DFT results

With PBE, we obtain for a (100) surface slab of nickel diantimonide (NiSb2) (roughly 10 Å in thickness, outermost Sb sites occupied by As) a density of states within about 0.2 eV of the Fermi level of 0.328 states/eV per atom. With LDA, we obtain for the (010) IrGe surface [Pnma] (d_slab = 7.1 Å) a density of states within about 0.2 eV of the Fermi level of 0.515 states/eV per atom. With PBEsol, we obtain for the (001) surface of Au6Ag [C2/m] (6.4 Å film) (remark: doubtful: the k-mesh, or the interpolation on it, may be too coarse) a density of states within about 0.2 eV of the Fermi level of 0.310 states/eV per atom. With PBEsol, we obtain for the (100) surface of CoCu2 [C2/m] (12.2 Å film) a density of states within about 0.2 eV of the Fermi level of 1.048 states/eV per atom, a spin polarisation near the Fermi level of -64.27 % and a largest spin moment on one atom of 1.597 μB. Calculations on ordered InP0.5As0.5 [R-3m] with LDA yield a density of states within about 0.2 eV of the Fermi level of 0.527 states/eV per atom and a mean Fermi velocity of 7.435 10⁵ m/s. With PBEsol, we obtain for the (10-10) Sn2CuCo surface [P-3m1] (d_slab = 6.9 Å) a density of states within about 0.2 eV of the Fermi level of 0.663 states/eV per atom. Calculations on the (110) InLi surface [Pm-3m] (d_slab = 18.9 Å) with PBEsol yield a density of states within about 0.2 eV of the Fermi level of 0.325 states/eV per atom. Calculations on the (010) surface of CoNiGeSi [Pmc21] (5.9 Å film) with PBE yield a density of states within about 0.2 eV of the Fermi level of 0.525 states/eV per atom. With r2SCAN, we obtain for NbTi2N3 [I4/mmm] a density of states within about 0.2 eV of the Fermi level of 0.410 states/eV per atom. With PBEsol, we obtain for the (110) L21 InMnNi2 surface (d_slab = 8.6 Å) a density of states within about 0.2 eV of the Fermi level of 0.656 states/eV per atom, a spin polarisation near the Fermi level of -23.71 % and a largest spin moment on one atom of 4.059 μB. With PBE, we obtain for the (100) PdIr2 surface [I4/mmm] (d_slab = 6.9 Å) a density of states within about 0.2 eV of the Fermi level of 1.810 states/eV per atom. With vdW-DF, we obtain for the (100) PdCo2 surface [Immm] (d_slab = 6.5 Å) a density of states within about 0.2 eV of the Fermi level of 1.067 states/eV per atom, a spin polarisation near the Fermi level of -71.02 % and a largest spin moment on one atom of 1.984 μB. Calculations on the (100) tetragonal zirconium trialuminide surface (d_slab = 4.0 Å) with PBEsol yield a density of states within about 0.2 eV of the Fermi level of 0.666 states/eV per atom. Calculations on PaPt3 [P63/mmc] with r2SCAN+SOC yield a density of states within about 0.2 eV of the Fermi level of 0.444 states/eV per atom. Calculations on the (110) surface of RhPtAl2 [P4/mmm] (11.0 Å film) with r2SCAN yield a density of states within about 0.2 eV of the Fermi level of 0.343 states/eV per atom. With PBE, we obtain for Au [I4/mmm] a density of states within about 0.2 eV of the Fermi level of 0.276 states/eV per atom and a mean Fermi velocity of 14.13 10⁵ m/s. Calculations on the (110) CdHgScNa surface [P4mm] (d_slab = 7.4 Å) with PBEsol yield a density of states within about 0.2 eV of the Fermi level of 0.995 states/eV per atom. Calculations on the (100) Ni2HfSi2 surface [I4/mmm] (d_slab = 5.6 Å) with r2SCAN yield a density of states within about 0.2 eV of the Fermi level of 0.688 states/eV per atom. Calculations on nickel gallium sulfide (NiGa2S4) [P-3m1] with rev-vdW-DF2 (remark: doubtful: the smearing may have much effect on the result) yield a density of states within about 0.2 eV of the Fermi level of 0.366 states/eV per atom, a spin polarisation near the Fermi level of -19.92 % and a largest spin moment on one atom of 1.124 μB. Calculations on ordered Ta0.5Nb0.5Al3 [C2/m] with PBE yield a density of states within about 0.2 eV of the Fermi level of 0.139 states/eV per atom. With PBE+D3(BJ), we obtain for a two-dimensional (2D) nanosheet of NbTaSe2Te2 [Cm] (2 layers thick) a density of states within about 0.2 eV of the Fermi level of 0.834 states/eV per atom. Calculations on VAlSe2Te2 [Pm] with PBE+D3(BJ) yield a density of states within about 0.2 eV of the Fermi level of 0.518 states/eV per atom, a spin polarisation near the Fermi level of 34.06 % and a largest spin moment on one atom of 1.101 μB. With r2SCAN, we obtain for a (100)-oriented surface of niobium dioxide (NbO2) [C2/m] (d_slab = 6.1 Å) a density of states within about 0.2 eV of the Fermi level of 0.521 states/eV per atom. With PBE+D3(BJ), we obtain for a two-dimensional (2D) nanosheet of NbTaS2Se2 [C2/m] (2 layers thick) a density of states within about 0.2 eV of the Fermi level of 0.518 states/eV per atom. With r2SCAN, we obtain for a (101) surface slab of Co2CaAs2 (thickness: approx. 11 Å, indexing: ordered cell, substitution: Sb for outermost As) a density of states within about 0.2 eV of the Fermi level of 0.573 states/eV per atom, a spin polarisation near the Fermi level of 16.23 % and a largest spin moment on one atom of 1.039 μB. Calculations on a (110) film of CoAgAl2 (about 8 Å thick (on the ordered crystal's own axes), with In for the outermost Al) with PBE (remark: doubtful) yield a density of states within about 0.2 eV of the Fermi level of 0.496 states/eV per atom. Calculations on the (010) ordered Hf0.5Ti0.5Si surface [Pmc2_1] (d_slab = 15.4 Å) with RPBE yield a density of states within about 0.2 eV of the Fermi level of 0.623 states/eV per atom. Calculations on the (110) ordered TiGa0.5Al0.5 surface [Pmmm] (d_slab = 9.3 Å) with vdW-DF-cx yield a density of states within about 0.2 eV of the Fermi level of 1.104 states/eV per atom. Calculations on Al3Rh [P4/mmm] with PBEsol yield a density of states within about 0.2 eV of the Fermi level of 0.386 states/eV per atom and a mean Fermi velocity of 7.212 10⁵ m/s. With revPBE, we obtain for the (111) Cu3Au-type Pt3Mn surface (d_slab = 6.7 Å) a density of states within about 0.2 eV of the Fermi level of 1.065 states/eV per atom, a spin polarisation near the Fermi level of -2.84 % and a largest spin moment on one atom of 4.010 μB. Calculations on the (11-20) Zr4C3N surface [R-3m] (d_slab = 6.6 Å) with r2SCAN yield a density of states within about 0.2 eV of the Fermi level of 0.341 states/eV per atom. With PBEsol, we obtain for the (11-20) Si3C surface [R3m] (d_slab = 8.2 Å) a density of states within about 0.2 eV of the Fermi level of 0.292 states/eV per atom.